Simulation summary

formula  case  method  net spin on the atom (in its Voronoi cell) [electrons]  net s spin on the atom (in its PAW sphere) [electrons]  net p spin on the atom (in its PAW sphere) [electrons]  net d spin on the atom (in its PAW sphere) [electrons]
c-Si  substitutional antimony paired with substitutional carbon (SbSi–CSi), charge 0, spin 1/2, about C3v symmetry, nucleus: Si with 3 Si at 2.34 Å and 1 Sb at 2.57 Å, 4.32 Å from the atom with the most spin, mean of 3 alike  HSE06  0.048  0.001  0.011  0.002